Simulation summary

Compound; Symmetry; System; Functional; Remark; Result
ordered Mg0.5Cd0.25Zn0.25Se; P-4m2, #115; -; r2SCANh; -; calculated energy gap 2.77 eV
Cu4As; I4/m, #87; -; HSE06 hybrid DFT; -; DOS near EF (about ±0.2 eV) 0.244 states/eV per atom
WAl; P-6m2, #187; -; optB88-vdW; -; calculated energy gap 0.00 eV
Hg4Se3Te; Pmm2; -; r2SCAN meta-GGA; -; volume per atom 31.0 Å3/atom
WMoO4; Cmmm; -; r2SCAN meta-GGA; -; volume per atom 11.0 Å3/atom
ScCu2Al3; P6/mmm, #191; -; HSE06 hybrid DFT; -; DOS near EF (about ±0.2 eV) 0.232 states/eV per atom
HfSe; I4_1md, #109; in the HfS lattice; r2SCAN meta-GGA; -; "mean nearest-neighbour distance 2.599 Å; Se-site bond length averaged over the 6 nearest neighbours 2.601 Å"
MgCuO2; Cmme, #67; uniaxial strain ∥ [010]: +3%; mBEEF; -; DOS near EF (about ±0.2 eV) 0.262 states/eV per atom
HfFe5; F-43m; +1.2% uniaxial strain along [110]; HSE06 hybrid DFT; -; "DOS near EF (about ±0.2 eV) 0.196 states/eV per atom; spin polarization ratio near the Fermi energy 30.09 %; maximum site-projected spin moment 3.180 Bohr magnetons; strain-induced change in total energy 1.396 meV atom⁻¹; uniaxial stress (tension positive) 2.642 GPa"
Ca2Y2AgAuSe2Te4; Amm2, #38; in the Sr2Y2AgAuSe2Te4 lattice; DD-r2SCANH+SOC; -; calculated energy gap 1.70 eV
Ba2Zn2GePb; Amm2, #38; -; HSE06 hybrid DFT; -; calculated energy gap 0.00 eV
Sr4ZnIn; P4/mmm, #123; uniaxial strain ∥ [001]: -2.4%; SevenNet-0 (machine-learned potential); without LO-TO splitting; highest Γ-point phonon frequency 97 cm-1